First-principles data

When a neutral Va_C center (next to 6 Hf) in cubic Hf₃VC₄ in Pm-3m, No. 221 (32-atom host supercell, chemical potentials taken from the elemental phases) is calculated with BEEF-vdW (remark: doubtful: it includes the strain energy of another functional's geometry), the formation enthalpy is 1.78 eV.
When a neutral Ni vacancy (site 2 of 3) in RuCo2Ni3Al6 in I4mm (24-atom cell, from the pure elements) is calculated with r2SCAN, the formation enthalpy is 1.66 eV.